DFT results

NaLi2Lu3Rh3Sb3 (space group Imm2) was studied in AM05, where its mean electron mass equals 0.57 m_e.
GaSi2GeC3N (space group Pm) was studied in r²SCAN, where its mean electron mass equals 0.45 m_e.
Te4Tl4Zr (space group C2/m, no. 12) was studied in r2SCAN+rVV10 (remark: doubtful), where its mean electron mass equals 0.49 m_e.
Within r2SCAN+SOC, cesium hexafluoroiodate(V) (space group R-3, no. 148) (remark: doubtful) is found to have a mean electron mass of 3.88 m_e.
Cd3Se2Te2Zn (space group C2, no. 5) was studied in vdW-DF-cx, where its mean electron mass equals 0.06 m_e.
Within r²SCAN, H6LiNa2Rh (space group Fm-3m, no. 225) is found to have a mean electron mass of 0.67 m_e.
Zr4Rh4SbAs3 (space group P-43m) was studied in LDA, where its mean electron mass equals 0.32 m_e.
AuC2K (space group P42/mmc, no. 131) was studied in HSE06, where its mean electron mass equals 0.33 m_e.